Calculated properties

Calculations on a neutral mercury-on-cadmium antisite (Hg$_{Cd}$) (next to 2 S and 2 Te) in Cd2 Hg2 S1 Te3 in Pmm2 (32-atom host supercell, chemical potentials taken from the elemental phases) with PBEsol+D3(BJ) (remark: doubtful: it includes the strain energy of another functional's geometry) yield a formation energy of 0.61 eV. Calculations on BaSnO2 in Pmmn with MS0 yield a hole mass (harmonic mean over directions) of 1.917 m_e. With HISS, we obtain for a (11-20)-oriented surface of Cr1 Fr1 Se2 in R-3m (5.8 Å thin film) a largest spin moment on one atom of 3.459 μB. Calculations on copper replacing titanium (Cu$_{Ti}$) in B2 BeTi (sublattice concentration 1/32) with r2SCAN yield a substitution energy of 0.98 eV. With r2SCAN, we obtain for a (001)-oriented surface of Cr1 Cu8 in I4/mmm (5.4 Å thin film) (remark: doubtful) a density of states within about 0.2 eV of the Fermi level of 0.388 states/eV per atom. With r2SCAN+D3(BJ), we obtain for As4 Cl1 Cu4 F19 in P1 (remark: not the ground state) a largest spin moment on one atom of 0.788 μB. With r2SCAN+SOC, we obtain for a (010)-oriented surface of Al5 Hf1 Rh6 in Cmmm (6.3 Å thin film) (remark: doubtful) a density of states within about 0.2 eV of the Fermi level of 0.690 states/eV per atom. With r2SCAN+D3(BJ), we obtain for Lu substituting for Ba in cubic BaF2 in Fm-3m (1 in 8) a substitution energy of 1.78 eV.